RPBE on rescaled r2SCAN geometries gives an additional N atom in a-Ru72B28 (one amorphous cell, energetically most favourable site, Ru 1.98 Å, Ru 1.99 Å, Ru 2.02 Å, Ru 2.03 Å, Ru 2.05 Å nearby, zero-point energy excluded) (remark: not checked against measurements; a most stable site has a host atom moved to another place, and a lower one may have been missed; a learned potential made the glass) an energy change per atom on dissolving from N2 gas into the most stable site of 0.71 eV.